Simulation summary

| Formula | Space group | System | Functional | Remark | Result | measured |
|---|---|---|---|---|---|---|
| Ta<sub>6</sub>NbN<sub>7</sub> | Pm, No. 6 | Ti at the Ta position (site 2 of 3), on 1 of 12 sublattice sites | r2SCAN+rVV10+SOC | - | average DOS within approximately ±0.4 eV of the Fermi level 0.249 states/eV per atom | - |
| Nb2C | Pnma | - | vdW-DF3-opt1 | - | average DOS within approximately ±0.4 eV of the Fermi level 0.489 states/eV per atom | - |
| Ta<sub>5</sub>NbMo<sub>6</sub> | Immm, No. 71 | - | vdW-DF3-opt2 | - | average DOS within approximately ±0.4 eV of the Fermi level 0.728 states/eV per atom | - |
| B2 VRu | Pm-3m, No. 221 | Mg at the vanadium position, on 1 of 16 sublattice sites | GGA-PBEsol | doubtful | average DOS within approximately ±0.4 eV of the Fermi level 1.365 states/eV per atom | - |
| Fe<sub>3</sub>Co<sub>4</sub>NiB<sub>4</sub> | Amm2, No. 38 | Cr at the Fe position (next to 4 B, 6 Co, 4 Fe and 1 Ni), on 1 of 9 sublattice sites | r²SCAN | - | average DOS within approximately ±0.4 eV of the Fermi level 0.609 states/eV per atom; spin polarization P close to the Fermi level -48.40 %; net spin magnetic moment per cell 37.33 μB; maximum local spin moment 2.588 μB | - |
| Ba<sub>2</sub>Pd<sub>4</sub>GaSb<sub>3</sub> | P-4m2, No. 115 | neutral Ba monovacancy, 30-atom host supercell | BEEF-vdW | - | average DOS within approximately ±0.4 eV of the Fermi level 0.555 states/eV per atom | - |
| Sn2Pt3S3Se7 | P3m1 | neutral Se vacancy (site 3 of 7), 45-atom cell | HSE12s | - | average DOS within approximately ±0.4 eV of the Fermi level 0.067 states/eV per atom | - |
| MoPd<sub>2</sub> | I4/mmm, No. 139 | neutral O in an interstitial position, 27-atom host supercell | HSEsol | - | average DOS within approximately ±0.4 eV of the Fermi level 0.585 states/eV per atom | - |
| TiIrGe | P-62c, No. 190 | - | SCAN | - | average DOS within approximately ±0.4 eV of the Fermi level 0.377 states/eV per atom | - |
| ordered InAs<sub>0.6</sub>Sb<sub>0.4</sub> | C2/m, No. 12 | neutral antisite As on the In sublattice (site 1 of 3), 30-atom host supercell | r²SCAN | - | average DOS within approximately ±0.4 eV of the Fermi level 0.468 states/eV per atom | - |
| Zr2Ti3NbN6 | Pmm2 | neutral N vacancy (site 4 of 6), 48-atom cell | HSE | - | average DOS within approximately ±0.4 eV of the Fermi level 0.313 states/eV per atom | - |
| HfPdSb | P-62m, No. 189 | - | GGA-PBEsol | - | average DOS within approximately ±0.4 eV of the Fermi level 0.607 states/eV per atom | - |
| TiPt<sub>12</sub>Sn<sub>3</sub> | P4/mmm, No. 123 | - | r²SCAN | - | average DOS within approximately ±0.4 eV of the Fermi level 0.337 states/eV per atom | - |
| CrNi9Cu2 | P4/mmm | neutral Ni-on-Cr antisite, 48-atom cell | GGA-PBEsol | doubtful | average DOS within approximately ±0.4 eV of the Fermi level 1.428 states/eV per atom; spin polarization P close to the Fermi level -28.67 %; net spin magnetic moment per cell 15.14 μB; maximum local spin moment 1.016 μB | - |
| CaPtP | P-3m1, No. 164 | - | r2SCAN+SOC | doubtful | average DOS within approximately ±0.4 eV of the Fermi level 0.420 states/eV per atom | - |
| Ba<sub>2</sub>NiSbO<sub>6</sub> | Fm-3m, No. 225 | Sn at the Sb position, on 1 of 4 sublattice sites | GGA-PBEsol | - | average DOS within approximately ±0.4 eV of the Fermi level 0.498 states/eV per atom | - |
| In<sub>2</sub>AlN<sub>2</sub>As | Imm2, No. 44 | neutral antisite N on the As sublattice, 30-atom host supercell | GGA-PBEsol | - | average DOS within approximately ±0.4 eV of the Fermi level 0.058 states/eV per atom | - |
| Y8C3N | R-3m | Hf substituting for Y (next to 2 C and 1 N), 3.12% Hf | optB88-vdW | - | average DOS within approximately ±0.4 eV of the Fermi level 0.812 states/eV per atom | - |
| orthorhombic RuB<sub>2</sub> | - | O at the B position, on 1 of 16 sublattice sites | r²SCAN | - | average DOS within approximately ±0.4 eV of the Fermi level 0.225 states/eV per atom | - |
| Ca<sub>2</sub>Ir<sub>3</sub>O<sub>8</sub> | R-3m, No. 166 | - | GGA-PBEsol | - | average DOS within approximately ±0.4 eV of the Fermi level 0.546 states/eV per atom | - |
| Ti<sub>3</sub>WZn<sub>2</sub> | P4/mmm, No. 123 | Hg at the Zn position, on 1 of 8 sublattice sites | GGA-PBEsol | - | average DOS within approximately ±0.4 eV of the Fermi level 0.866 states/eV per atom | - |
| Co<sub>2</sub>AuSi<sub>4</sub> | R-3m, No. 166 | Cd at the Au position, on 1 of 4 sublattice sites | GGA-PBEsol | - | average DOS within approximately ±0.4 eV of the Fermi level 0.376 states/eV per atom | - |
| MnSn<sub>2</sub> | I4/mcm, No. 140 | - | HSE | - | average DOS within approximately ±0.4 eV of the Fermi level 0.448 states/eV per atom; spin polarization P close to the Fermi level -20.21 %; maximum local spin moment 4.285 μB | ordered moment = 2.3 μB (tetragonal, for Mn, neutron diffraction) |
| Sc<sub>4</sub>TiAs<sub>5</sub> | I4/m, No. 87 | neutral As monovacancy (next to 4 Sc and 2 Ti), 40-atom host supercell | N12 | - | average DOS within approximately ±0.4 eV of the Fermi level 0.414 states/eV per atom | - |